Computed values

r2SCAN predicts that Ti3Sn (Cmcm) has a density of states within about 0.4 eV of the Fermi level of 1.028 states/eV per atom. PBEsol predicts that C2 Nb1 V1 (P4/mmm) (1/1 superlattice) has a density of states within about 0.4 eV of the Fermi level of 0.506 states/eV per atom, a shear modulus (Hill average) of 214.4 GPa, a Young's modulus (Hill average) of 524.5 GPa, a Poisson's ratio (Hill average) of 0.223, a longitudinal speed of sound in a polycrystal of 9.297 km/s and a transverse speed of sound in a polycrystal of 5.550 km/s. r2SCAN+rVV10 predicts that Co1 Hf2 Sb1 (P21/m) has a density of states within about 0.4 eV of the Fermi level of 0.587 states/eV per atom. r2SCAN predicts that FePtNi2 (I-4m2) has a density of states within about 0.4 eV of the Fermi level of 0.756 states/eV per atom, a spin polarisation near the Fermi level of -61.66 % and a largest spin moment on one atom of 3.234 μB. r2SCAN predicts that cubic Nb3Sn has a density of states within about 0.4 eV of the Fermi level of 1.125 states/eV per atom. r2SCAN gives Ba2 O6 Pb1 Sn1 (P4/mmm) (1/1 superlattice) a density of states within about 0.4 eV of the Fermi level of 0.226 states/eV per atom. PBEsol gives Mg2Y3Zn (P-3m1) a density of states within about 0.4 eV of the Fermi level of 0.992 states/eV per atom. MVS predicts that As1 Hf1 P1 Rh2 (P3m1) (1/1 superlattice) has a density of states within about 0.4 eV of the Fermi level of 0.495 states/eV per atom. r2SCAN gives Ga4 La1 Pt4 Y1 (P4mm) (1/1 superlattice) a density of states within about 0.4 eV of the Fermi level of 0.536 states/eV per atom. WC gives Si1 Zr2 (P4/nmm) a density of states within about 0.4 eV of the Fermi level of 0.726 states/eV per atom. TM predicts that Pb1 S3 Ti1 (Pm-3m) has a density of states within about 0.4 eV of the Fermi level of 0.275 states/eV per atom. r2SCAN gives Ru1 Ta1 (P4/nmm) a density of states within about 0.4 eV of the Fermi level of 0.805 states/eV per atom. LDA gives Cu2 La1 Li1 P2 (P-3m1) a density of states within about 0.4 eV of the Fermi level of 0.113 states/eV per atom. optB88-vdW predicts that Co2 Ga1 Sr1 (Pmmn) (remark: doubtful: the average over energy may be far from the value at the Fermi level itself, and can even change the other way) has a density of states within about 0.4 eV of the Fermi level of 0.846 states/eV per atom. PBEsol+SOC predicts that Co2 Pt1 Ti1 (P4/mmm) has a density of states within about 0.4 eV of the Fermi level of 1.015 states/eV per atom, a largest spin moment on one atom of 0.848 μB and a largest orbital moment on one atom, in size of 0.049 μB. r2SCAN gives Ir1 Ni1 P2 Ta2 (P21/m) (4/4 superlattice) a density of states within about 0.4 eV of the Fermi level of 0.415 states/eV per atom. r2SCAN+SOC gives Pt2 Si4 Ti1 Zr1 (C2/m) (2/2 superlattice) a density of states within about 0.4 eV of the Fermi level of 0.279 states/eV per atom. LDA predicts that HfAg (P4/nmm) has a density of states within about 0.4 eV of the Fermi level of 0.510 states/eV per atom. PBEsol predicts that Al2 C1 Ir1 Ni4 Ru1 (P4/mmm) (2/2 superlattice) has a density of states within about 0.4 eV of the Fermi level of 0.640 states/eV per atom. optB86b-vdW predicts that Co1 Hf1 Ni1 Zr1 (Amm2) has a density of states within about 0.4 eV of the Fermi level of 0.791 states/eV per atom. LDA gives TiCdMg2 (P4/mmm) a density of states within about 0.4 eV of the Fermi level of 0.917 states/eV per atom. rMS-RPBEl predicts that Ta2Si (I4/mcm) has a density of states within about 0.4 eV of the Fermi level of 0.576 states/eV per atom. HSE06 gives LaAg2In2 (I4/mmm) a density of states within about 0.4 eV of the Fermi level of 0.483 states/eV per atom. TPSS gives Au1 Cu1 In2 Pt4 (P4/mmm) (1/1 superlattice) a density of states within about 0.4 eV of the Fermi level of 0.276 states/eV per atom.